Calculated properties

Ga2SiS5 in C2221 was studied in r2SCAN+rVV10, where its net spin moment equals 0.0 μB/atom.
triclinic NaFe4In5Mo6O32 in P1 was studied in r2SCAN+U, where its ΔEf equals -1.8 eV/atom.